Relaxed structures from a DFT study of SiClCH2CHCH2 adsorbed on Ni/Si-terminated NiSi(010) (axes b < a < c)

They can include metastable forms and reference structures, such as a clean host or a free molecule. Learned potentials proposed many of the starting structures, and made any amorphous part.

A slab (C3ClH5Ni40Si41), relaxed in rev-vdW-DF2 with the first 32 atoms held:
90
Lattice="11.2008 0 0 -5.6004 10.3126 0 0 0 22.5" pbc="T T F"
Ni 1.742 0.04 6
Ni 7.342 0.04 6
Si -0.473 0.931 6
Si 5.128 0.931 6
Ni 1.058 2.618 6
Ni 6.659 2.618 6
Si 3.273 3.509 6
Si 8.873 3.509 6
Ni 1.742 5.196 6
Ni 7.343 5.196 6
Si -0.473 6.087 6
Si 5.128 6.087 6
Ni 1.058 7.774 6
Ni 6.659 7.774 6
Si -2.328 8.666 6
Si 3.273 8.666 6
Si 2.328 1.647 7.682
Si 7.928 1.647 7.682
Ni -1.058 2.538 7.682
Ni 4.542 2.538 7.682
Si 0.473 4.225 7.682
Si 6.073 4.225 7.682
Ni -1.742 5.117 7.682
Ni 3.858 5.117 7.682
Si -3.273 6.803 7.682
Si 2.328 6.803 7.682
Ni -1.058 7.695 7.682
Ni 4.542 7.695 7.682
Si 0.473 9.382 7.682
Si 6.073 9.382 7.682
Ni -1.742 10.273 7.682
Ni 3.858 10.273 7.682
Si 5.136 0.93 9.34
Si -0.442 0.953 9.329
Ni 6.642 2.634 9.34
Si 8.848 3.531 9.322
Ni 1.754 5.2 9.35
Si -2.341 8.649 9.348
Si 3.241 8.678 9.329
Ni 1.752 0.05 9.35
Ni 7.325 0.057 9.387
Ni 1.085 2.643 9.383
Si 3.283 3.512 9.353
Ni 7.339 5.209 9.356
Si -0.482 6.103 9.358
Si 5.138 6.066 9.362
Ni 1.045 7.785 9.36
Ni 6.665 7.774 9.396
Si 7.935 1.708 11.023
Ni 4.542 2.509 11.029
Ni -1.074 2.574 10.96
Si 0.452 4.257 11.018
Ni -1.737 5.109 11.04
Si 2.367 6.776 11.006
Ni 4.53 7.694 10.971
Si 0.419 9.365 11.047
Si 6.009 9.405 10.986
Ni -1.742 10.244 10.986
Ni 3.861 10.31 10.969
Si 2.403 1.669 11.057
Si 6.083 4.183 11.05
Ni 3.888 5.081 11.063
Si -3.251 6.779 11.085
Ni -1.101 7.69 11.067
Ni 1.636 0.107 12.498
Ni 7.386 0.073 12.474
Ni 1.077 2.692 12.511
Ni 1.096 7.784 12.519
Ni 6.646 7.852 12.511
Si -0.462 1.008 12.618
Ni 1.736 5.238 12.558
Ni 7.315 5.207 12.612
Si 5.205 6.114 12.616
Si 3.21 8.649 12.611
Si 5.241 0.851 12.666
Ni 6.639 2.65 12.704
Si 8.789 3.454 12.661
Si -0.384 6.075 12.657
Si 3.254 3.556 12.823
Si -2.413 8.719 12.752
H 3.146 0.889 13.935
C 4.154 0.5 14.222
Si 5.066 3.049 14.363
C -1.595 9.291 14.426
H -0.626 8.802 14.618
C 4.671 1.427 15.324
H -2.277 9.056 15.261
H 5.608 1.055 15.773
Cl 5.401 4.533 15.824
H 3.938 1.593 16.133

A slab (C3ClH5Ni40Si41), relaxed in rev-vdW-DF2 with the first 32 atoms held:
90
Lattice="11.2008 0 0 -5.6004 10.3126 0 0 0 22.5" pbc="T T F"
Ni 1.742 0.04 6
Ni 7.342 0.04 6
Si -0.473 0.931 6
Si 5.128 0.931 6
Ni 1.058 2.618 6
Ni 6.659 2.618 6
Si 3.273 3.509 6
Si 8.873 3.509 6
Ni 1.742 5.196 6
Ni 7.343 5.196 6
Si -0.473 6.087 6
Si 5.128 6.087 6
Ni 1.058 7.774 6
Ni 6.659 7.774 6
Si -2.328 8.666 6
Si 3.273 8.666 6
Si 2.328 1.647 7.682
Si 7.928 1.647 7.682
Ni -1.058 2.538 7.682
Ni 4.542 2.538 7.682
Si 0.473 4.225 7.682
Si 6.073 4.225 7.682
Ni -1.742 5.117 7.682
Ni 3.858 5.117 7.682
Si -3.273 6.803 7.682
Si 2.328 6.803 7.682
Ni -1.058 7.695 7.682
Ni 4.542 7.695 7.682
Si 0.473 9.382 7.682
Si 6.073 9.382 7.682
Ni -1.742 10.273 7.682
Ni 3.858 10.273 7.682
Si -0.423 0.902 9.31
Si 8.819 3.535 9.287
Ni 7.324 5.223 9.333
Si -0.452 6.119 9.328
Ni 7.326 0.044 9.388
Ni 1.758 0.053 9.376
Si 5.113 0.938 9.375
Ni 1.101 2.627 9.365
Ni 6.629 2.63 9.369
Si 3.302 3.517 9.381
Ni 1.775 5.205 9.355
Si 5.092 6.085 9.381
Ni 1.063 7.799 9.374
Ni 6.641 7.778 9.355
Si 3.26 8.648 9.357
Si -2.326 8.694 9.359
Ni -1.046 2.532 10.812
Si 7.996 1.687 10.986
Si 6.071 4.224 11.019
Si 0.43 4.264 10.962
Ni -1.734 5.133 10.952
Si -3.271 6.797 11.018
Ni -1.078 7.718 11.016
Si 6.017 9.354 11.014
Ni 3.86 10.26 10.98
Ni 3.893 0.003 11.1
Si 2.347 1.668 11.089
Ni 4.53 2.541 11.113
Si 2.335 6.761 11.055
Ni 4.501 7.658 11.077
Si 0.436 9.42 11.092
Ni 3.89 5.072 11.154
Ni 1.65 0.071 12.533
Ni 7.37 0.151 12.534
Ni 0.895 2.681 12.479
Ni 7.449 5.16 12.543
Ni 6.639 7.785 12.546
Si -0.494 0.922 12.639
Ni 6.824 2.737 12.64
Si 9.04 3.435 12.615
Ni 1.666 5.199 12.564
Ni 1.036 7.792 12.551
Si -2.478 8.654 12.586
Si -0.449 6.052 12.658
Si 3.143 8.673 12.656
Si 5.267 1.086 12.838
Si 3.082 3.417 12.798
Si 5.235 6.043 12.774
Si 6.077 4.23 14.247
H 3.382 0.529 14.419
C 4.208 1.259 14.435
C 3.647 2.694 14.526
H 2.682 2.656 15.069
H 4.827 1.028 15.319
C 4.584 3.637 15.272
H 4.061 4.548 15.605
Cl 7.366 4.987 15.741
H 5.005 3.148 16.17

A slab (C3ClH5Ni40Si41), relaxed in rev-vdW-DF2 with the first 32 atoms held:
90
Lattice="11.2008 0 0 -5.6004 10.3126 0 0 0 22.5" pbc="T T F"
Ni 1.742 0.04 6
Ni 7.342 0.04 6
Si -0.473 0.931 6
Si 5.128 0.931 6
Ni 1.058 2.618 6
Ni 6.659 2.618 6
Si 3.273 3.509 6
Si 8.873 3.509 6
Ni 1.742 5.196 6
Ni 7.343 5.196 6
Si -0.473 6.087 6
Si 5.128 6.087 6
Ni 1.058 7.774 6
Ni 6.659 7.774 6
Si -2.328 8.666 6
Si 3.273 8.666 6
Si 2.328 1.647 7.682
Si 7.928 1.647 7.682
Ni -1.058 2.538 7.682
Ni 4.542 2.538 7.682
Si 0.473 4.225 7.682
Si 6.073 4.225 7.682
Ni -1.742 5.117 7.682
Ni 3.858 5.117 7.682
Si -3.273 6.803 7.682
Si 2.328 6.803 7.682
Ni -1.058 7.695 7.682
Ni 4.542 7.695 7.682
Si 0.473 9.382 7.682
Si 6.073 9.382 7.682
Ni -1.742 10.273 7.682
Ni 3.858 10.273 7.682
Si 5.175 0.963 9.314
Ni 1.028 2.624 9.34
Si 3.238 3.534 9.323
Ni 7.344 5.194 9.349
Si -0.437 6.054 9.341
Ni 6.63 7.78 9.348
Si -2.379 8.676 9.3
Ni 1.72 0.059 9.367
Ni 7.376 0.058 9.361
Si -0.488 0.914 9.367
Ni 6.689 2.645 9.395
Si 8.886 3.501 9.354
Ni 1.739 5.21 9.375
Si 5.094 6.11 9.376
Ni 1.083 7.78 9.386
Si 3.284 8.673 9.372
Ni -1.06 7.688 10.886
Ni -1.721 10.3 10.893
Si 2.316 1.693 11.015
Ni -1.069 2.485 11.031
Ni 4.492 2.576 10.963
Si 6.022 4.263 11.01
Ni -1.719 5.082 11.021
Si -3.215 6.793 10.971
Si 0.412 9.414 10.967
Si 6.069 9.35 11.034
Si 7.995 1.653 11.091
Si 0.471 4.152 11.069
Ni 3.838 5.123 11.072
Si 2.329 6.803 11.116
Ni 4.489 7.717 11.102
Ni 3.891 10.26 11.112
Ni 1.926 0.014 12.447
Ni 7.19 0.122 12.526
Ni 6.609 2.681 12.481
Ni 7.332 5.271 12.522
Ni 6.753 7.789 12.52
Ni 0.969 7.863 12.511
Si 5.07 0.975 12.617
Ni 1.672 5.209 12.611
Si -0.451 6.111 12.614
Si 5.236 6.104 12.64
Si -2.275 8.576 12.633
Ni 0.987 2.565 12.735
Si 3.124 3.445 12.657
Si 8.772 3.567 12.725
Si -0.21 0.635 12.806
Si 3.103 8.752 12.777
Si -0.767 2.871 14.255
C 10.321 0.037 14.511
C 3.904 9.047 14.515
H 8.561 1.301 14.756
H 4.539 8.184 14.771
C 9.628 1.296 15.053
H 5.659 10.199 15.077
H 3.091 9.086 15.26
Cl -0.371 4.214 15.826
H 9.66 1.357 16.154

A slab (C3ClH5Ni40Si41), relaxed in rev-vdW-DF2 with the first 32 atoms held:
90
Lattice="11.2008 0 0 -5.6004 10.3126 0 0 0 22.5" pbc="T T F"
Ni 1.742 0.04 6
Ni 7.342 0.04 6
Si -0.473 0.931 6
Si 5.128 0.931 6
Ni 1.058 2.618 6
Ni 6.659 2.618 6
Si 3.273 3.509 6
Si 8.873 3.509 6
Ni 1.742 5.196 6
Ni 7.343 5.196 6
Si -0.473 6.087 6
Si 5.128 6.087 6
Ni 1.058 7.774 6
Ni 6.659 7.774 6
Si -2.328 8.666 6
Si 3.273 8.666 6
Si 2.328 1.647 7.682
Si 7.928 1.647 7.682
Ni -1.058 2.538 7.682
Ni 4.542 2.538 7.682
Si 0.473 4.225 7.682
Si 6.073 4.225 7.682
Ni -1.742 5.117 7.682
Ni 3.858 5.117 7.682
Si -3.273 6.803 7.682
Si 2.328 6.803 7.682
Ni -1.058 7.695 7.682
Ni 4.542 7.695 7.682
Si 0.473 9.382 7.682
Si 6.073 9.382 7.682
Ni -1.742 10.273 7.682
Ni 3.858 10.273 7.682
Ni 1.765 0.037 9.338
Si -0.456 0.934 9.344
Si 5.14 0.918 9.341
Si 3.246 3.519 9.339
Si 5.149 6.11 9.321
Ni 6.681 7.796 9.35
Si 3.248 8.695 9.313
Ni 7.34 0.058 9.357
Ni 1.051 2.632 9.375
Ni 6.67 2.616 9.392
Si 8.873 3.513 9.351
Ni 1.714 5.21 9.396
Ni 7.353 5.209 9.372
Si -0.496 6.107 9.374
Ni 1.037 7.789 9.361
Si -2.301 8.651 9.386
Si 5.976 4.232 10.945
Ni 4.546 7.744 10.932
Si 2.348 1.601 11.017
Ni -1.07 2.535 11.036
Ni 4.525 2.509 10.996
Ni 3.86 5.142 10.982
Si 2.367 6.862 10.999
Si 6.098 9.393 11.029
Ni -1.71 10.26 11.04
Ni 3.895 10.267 11.016
Si 7.974 1.637 11.073
Si 0.403 4.25 11.065
Ni -1.766 5.127 11.059
Si -3.28 6.816 11.075
Ni -1.087 7.672 11.149
Si 0.467 9.358 11.051
Ni 1.069 2.64 12.517
Ni 1.782 5.27 12.477
Ni 7.361 0.046 12.578
Ni 1.754 0.073 12.605
Si -0.371 0.896 12.646
Ni 6.617 2.693 12.575
Si 3.159 3.498 12.566
Ni 7.149 5.209 12.56
Si 5.059 6.195 12.648
Ni 1.104 7.797 12.581
Ni 6.633 7.822 12.595
Si 5.238 0.901 12.671
Si 8.84 3.57 12.666
Si 3.256 8.615 12.695
Si -2.402 8.672 12.733
Si -0.383 6.034 12.792
Si 6.737 3.955 14.434
C -1.223 5.438 14.422
C -1.703 3.969 14.46
H -2.099 6.103 14.547
H -0.86 3.301 14.699
H -0.533 5.638 15.262
C 8.334 3.772 15.452
Cl 5.118 4.13 15.742
H 8.327 2.752 15.874
H 8.368 4.482 16.295

A slab (C3ClH5Ni40Si41), relaxed in rev-vdW-DF2 with the first 32 atoms held:
90
Lattice="11.2008 0 0 -5.6004 10.3126 0 0 0 22.5" pbc="T T F"
Ni 1.742 0.04 6
Ni 7.342 0.04 6
Si -0.473 0.931 6
Si 5.128 0.931 6
Ni 1.058 2.618 6
Ni 6.659 2.618 6
Si 3.273 3.509 6
Si 8.873 3.509 6
Ni 1.742 5.196 6
Ni 7.343 5.196 6
Si -0.473 6.087 6
Si 5.128 6.087 6
Ni 1.058 7.774 6
Ni 6.659 7.774 6
Si -2.328 8.666 6
Si 3.273 8.666 6
Si 2.328 1.647 7.682
Si 7.928 1.647 7.682
Ni -1.058 2.538 7.682
Ni 4.542 2.538 7.682
Si 0.473 4.225 7.682
Si 6.073 4.225 7.682
Ni -1.742 5.117 7.682
Ni 3.858 5.117 7.682
Si -3.273 6.803 7.682
Si 2.328 6.803 7.682
Ni -1.058 7.695 7.682
Ni 4.542 7.695 7.682
Si 0.473 9.382 7.682
Si 6.073 9.382 7.682
Ni -1.742 10.273 7.682
Ni 3.858 10.273 7.682
Si 5.175 0.963 9.313
Ni 1.028 2.624 9.34
Si 3.239 3.534 9.323
Ni 7.344 5.194 9.348
Si -0.437 6.054 9.341
Ni 6.63 7.781 9.348
Si -2.379 8.676 9.3
Ni 1.72 0.059 9.367
Ni 7.376 0.058 9.361
Si -0.488 0.914 9.366
Ni 6.689 2.645 9.395
Si 8.886 3.501 9.354
Ni 1.739 5.21 9.375
Si 5.094 6.11 9.376
Ni 1.082 7.78 9.386
Si 3.284 8.673 9.372
Ni -1.06 7.688 10.887
Ni -1.721 10.301 10.893
Si 2.317 1.694 11.014
Ni -1.069 2.485 11.032
Ni 4.494 2.577 10.962
Si 6.023 4.264 11.011
Ni -1.719 5.081 11.022
Si -3.216 6.793 10.972
Si 0.412 9.414 10.967
Si 6.068 9.351 11.034
Si 7.995 1.654 11.091
Si 0.471 4.152 11.068
Ni 3.839 5.123 11.071
Si 2.329 6.803 11.116
Ni 4.489 7.717 11.102
Ni 3.89 10.261 11.11
Ni 1.925 0.016 12.446
Ni 7.189 0.123 12.525
Ni 6.61 2.681 12.482
Ni 7.333 5.271 12.524
Ni 6.753 7.789 12.52
Ni 0.97 7.863 12.511
Si 5.07 0.977 12.618
Ni 1.673 5.208 12.611
Si -0.449 6.111 12.614
Si 5.236 6.104 12.641
Si -2.277 8.578 12.632
Ni 0.989 2.567 12.734
Si 3.127 3.445 12.658
Si 8.773 3.567 12.728
Si -0.212 0.639 12.803
Si 3.104 8.754 12.777
Si -0.761 2.876 14.256
C 10.324 0.042 14.509
C 3.9 9.056 14.515
H 8.57 1.312 14.78
H 4.529 8.191 14.779
C 9.641 1.303 15.062
H -5.536 10.197 15.068
H 3.084 9.102 15.256
Cl -0.365 4.225 15.824
H 9.69 1.362 16.162
